Computed values

According to r2SCAN+SOC, hole transport in BaPd [Cmcm] (remark: The undoped crystal's own electrons and holes change the coefficient by 10 μV/K or more up to 10²⁰ per cm³ at 300 K, up to 10²¹ at 600 K and up to 10²¹ at 900 K, and the second set's often at heavier doping and lower temperature too. Those values hang on the overlap, and on giving electrons and holes the same relaxation time) has a S (600 K, doping 1e+18 cm⁻³) of 21 μV/K, a S (600 K, doping 1e+19 cm⁻³) of 22 μV/K, a S (600 K, doping 1e+20 cm⁻³) of 33 μV/K and a S (600 K, doping 1e+21 cm⁻³) of 54 μV/K.
At the r2SCAN+SOC level, hole transport in BeZnGe2As4 [I-4] (remark: The undoped crystal's own electrons and holes change the coefficient by 10 μV/K or more up to 10¹⁸ per cm³ at 900 K, and the second set's often at heavier doping and lower temperature too. Those values hang on the gap, and on giving electrons and holes the same relaxation time. r2SCAN usually makes a gap too narrow. HSE06 gives these bands a gap of 1.20 eV) shows a S (600 K, doping 1e+18 cm⁻³) of 549 μV/K, a S (600 K, doping 1e+19 cm⁻³) of 354 μV/K, a S (600 K, doping 1e+20 cm⁻³) of 181 μV/K and a S (600 K, doping 1e+21 cm⁻³) of 71 μV/K.
According to r2SCAN, LiBa2Fe2N3 [C2/c] has a single-axis rms displacement u_rms (Li, 298 K) of 0.125 Å, a single-axis rms displacement u_rms (Ba, 298 K) of 0.095 Å, a single-axis rms displacement u_rms (Fe, 298 K) of 0.086 Å and a single-axis rms displacement u_rms (N, 298 K) of 0.102 Å.
At the r2SCAN and r2SCAN+rVV10 level, AgIn5Se4S4 [P-42m] shows a maximum Pockels coefficient r_max of 5.02 pm/V, a largest product of the cubed refractive index and the Pockels coefficient of 84.6 pm/V and a max. EO figure of merit n³r/εr (εr parallel to the field) of 8.17 pm/V.
According to r2SCAN and HSE06, K2RhF6 [P-3m1] has a vibrational frequency with the highest IR intensity of 583 cm-1, an intensity of the strongest infrared line of 836 km/mol, a total integrated IR intensity of 1628 km/mol and a maximum polar LO phonon wavenumber of 642 cm-1.
At the r2SCAN+rVV10 level, CsGaS2-mC16 (for T = 300 K) shows a cubic-to-harmonic force ratio in percent at classical thermal displacements of 21, a % of heat-carrying phonon scattering from 4ph processes of 17 and a percentage of κ_lat carried by phonon coherences of 5.
At the r2SCAN level, laurionite-type Pb(OH)Br shows a vibrational frequency with the highest IR intensity of 592 cm-1, an intensity of the strongest infrared line of 370 km/mol, a total integrated IR intensity of 1576 km/mol and a maximum polar LO phonon wavenumber of 3739 cm-1.
According to r2SCAN, ScInSeS [R3m] has an ion-clamped dielectric constant of 10.0, an ε0 − ε∞ of 27.4, a real part of the refractive index of 3.17, an optical birefringence of 0.094, a below-gap reflectance of 0.271 and a clamped-ion polarisability of 17.5 Å³ per formula unit.